Calculated properties

We ran r²SCAN+rVV10 on alphaII-vanadyl phosphate (at 300 K) and found that its lattice contribution to the thermal conductivity parallel to a is 14 W m-1 K-1, its b-axis lattice thermal conductivity is 14 W m-1 K-1 and its lattice part of the thermal conductivity along c is 2.9 W m-1 K-1.
We ran r2SCAN on magnesium nitride in R-3c (at 300 K) and found that its lattice contribution to the thermal conductivity parallel to a is 16 W m-1 K-1, its b-axis lattice thermal conductivity is 16 W m-1 K-1 and its lattice part of the thermal conductivity along c is 17 W m-1 K-1.